Ca3Bi2Te6 (R-3m), at 300 K
functional: r2SCAN+rVV10
cubic forces at classical thermal displacements percent of harmonic: 22
four phonon percent of heat carrying phonons scattering: 9
tunnelling percent of conductivity: 9

zinc molybdate (P2/c), electrons in the conduction band
functional: r2SCAN with spin–orbit coupling
Seebeck coefficient at 600 K (doping 1e+18 per cm³): -632 μV/K
Seebeck coefficient at 600 K (doping 1e+19 per cm³): -434 μV/K
Seebeck coefficient at 600 K (doping 1e+20 per cm³): -243 μV/K
Seebeck coefficient at 600 K (doping 1e+21 per cm³): -96 μV/K

C14 Laves phase ThTc2
functional: DFT-r2SCAN
rms displacement at 298 K (Th, c): 0.091 Å
rms displacement at 298 K (Th, perpendicular to c): 0.097 Å
rms displacement at 298 K (Tc, c): 0.080 Å
rms displacement at 298 K (Tc, perpendicular to c): 0.102 Å

YBi(AsO4)2 (I-4m2)
functional: DFT-r2SCAN
static permittivity: 16

Ca3(BO3)P (P63/mmc), electrons
functional: r2SCAN with spin–orbit coupling
highest power factor over relaxation time (300 K): 18 ×10¹⁰ W/(m K² s)
highest power factor over relaxation time (600 K): 49 ×10¹⁰ W/(m K² s)
highest power factor over relaxation time (900 K): 67 ×10¹⁰ W/(m K² s)

chalcopyrite-type NaPN2
functional: DFT-r2SCAN
static permittivity: 9

Pt3Sn4 (R-3m)
functional: DFT-r2SCAN
phonon energy below which half of the resistivity at 77 K lies: 7.4 meV

MgZn3S4 (I-42m)
functional: DFT-r2SCAN
electronic permittivity: 4.95
ionic permittivity: 2.99
refractive index: 2.23
birefringence: 0.001
reflectance below the gap: 0.144
electronic polarisability: 22.1 Å³ per formula unit

W3MoSe6S2 (P3m1)
functional: HSE06 with spin–orbit coupling
undoped conductivity over relaxation time (600 K): 0.0029 ×10¹⁸ per Ω m s
undoped conductivity over relaxation time (900 K): 0.058 ×10¹⁸ per Ω m s

Y2Ti2O5Se2 (I4/mmm)
functional: DFT-r2SCAN
remark: without LO-TO splitting
top optical phonon: 858 cm⁻¹

FeCrF6 (R-3)
functional: r2SCAN+U
nearest neighbours (Cr–F): 1.91 Å
nearest neighbours (Fe–F): 1.94 Å

AgIn3P2Te2 (P-4m2)
functional: r2SCAN+rVV10 and r2SCAN
mean electronic permittivity: 10.35